First-principles data

the gas-phase dissociative ionization e⁻ + SnMe3(GeH3) → SnMe3 + GeH3⁺ + 2 e⁻ was studied in B2GP-PLYP-D3(BJ)//ωB97X-D3(BJ) (remark: not checked against measurements), where its 0 K thermochemical threshold energy equals 10.77 eV.
Within r²SCAN-D4//ωB97X-D3(BJ), the gas-phase dissociative electron attachment e⁻ + GeMe3(iPr) → GeMe2(iPr) + CH3⁻ (remark: not checked against measurements) is found to have a 0 K thermochemical threshold energy of 3.29 eV.
Within ωB97M-V//ωB97X-D3(BJ), the gas-phase dissociative electron attachment e⁻ + SiF2(NEtMe) → SiF(NEtMe) + F⁻ (remark: not checked against measurements) is found to have a 0 K thermochemical threshold energy of 0.98 eV.
the gas-phase dissociative electron attachment e⁻ + ReO3 → ReO2⁻ + O was studied in ωB97M-V//ωB97X-D3(BJ) (remark: not checked against measurements), where its 0 K thermochemical threshold energy equals 3.76 eV.
Within B2GP-PLYP-D3(BJ)//ωB97X-D3(BJ), the gas-phase DEA reaction PO2 + e⁻ → PO⁻ + O (remark: not checked against measurements) is found to have a 0 K thermochemical threshold energy of 4.05 eV.
Within CCSD(T)//ωB97X-D3(BJ), the gas-phase ion-pair formation e⁻ + AsCl2(NEtMe) → AsCl(NEtMe)⁺ + Cl⁻ + e⁻ (remark: not checked against measurements) is found to have a 0 K thermochemical threshold energy of 6.44 eV.
Within r²SCAN-D4//ωB97X-D3(BJ), the gas-phase ion-pair formation e⁻ + Et2O → CH3CH2OCH2⁺ + CH3⁻ + e⁻ (parent molecule: diethyl ether) (remark: not checked against measurements) is found to have a 0 K thermochemical threshold energy of 10.41 eV.
dissociative ionization of gaseous CClBr3 into CClBr2 + Br⁺ + 2 e⁻ by electron impact was studied in r²SCAN-D4//ωB97X-D3(BJ), where its 0 K thermochemical threshold energy equals 13.90 eV.
the dipolar dissociation (DD) channel e⁻ + BiH2 → H⁻ + [BiH]⁺ + e⁻ (gas phase) was studied in PBE0-D3(BJ)//ωB97X-D3(BJ) (remark: not checked against measurements), where its 0 K thermochemical threshold energy equals 9.65 eV.
Within PBE0-D3(BJ)//ωB97X-D3(BJ), the CHCHO + H⁻ channel of DEA to gaseous CH2CHO (parent molecule: vinoxy radical) (remark: not checked against measurements; a species has a lower, rearranged form) is found to have a 0 K thermochemical threshold energy of 4.00 eV.
the gas-phase dissociative ionization e⁻ + B(allyl)Me2 → B(allyl)Me⁺ + CH3 + 2 e⁻ was studied in CCSD(T)//ωB97X-D3(BJ) (remark: not checked against measurements), where its 0 K thermochemical threshold energy equals 10.45 eV.
Within B2GP-PLYP-D3(BJ)//ωB97X-D3(BJ), the gas-phase dissociative electron attachment e⁻ + MnCpF → MnCp + F⁻ (remark: not checked against measurements) is found to have a 0 K thermochemical threshold energy of 2.09 eV.
dissociative ionization of gaseous GeClI into GeI + Cl⁺ + 2 e⁻ by electron impact was studied in PBE0-D3(BJ)//ωB97X-D3(BJ) (remark: not checked against measurements), where its 0 K thermochemical threshold energy equals 16.92 eV.
the gas-phase dissociative electron attachment e⁻ + Zr(SiCl3)Cl3 → Zr(SiCl3)Cl2 + Cl⁻ was studied in PBE0-D3(BJ)//ωB97X-D3(BJ) (remark: not checked against measurements), where its 0 K thermochemical threshold energy equals 1.02 eV.
the gas-phase ion-pair formation e⁻ + InClI2 → InI2⁺ + Cl⁻ + e⁻ was studied in B2GP-PLYP-D3(BJ)//ωB97X-D3(BJ) (remark: not checked against measurements), where its 0 K thermochemical threshold energy equals 7.35 eV.
the dipolar dissociation (DD) channel e⁻ + LuBr2 → Br⁻ + [LuBr]⁺ + e⁻ (gas phase) was studied in B2GP-PLYP-D3(BJ)//ωB97X-D3(BJ) (remark: not checked against measurements), where its 0 K thermochemical threshold energy equals 7.50 eV.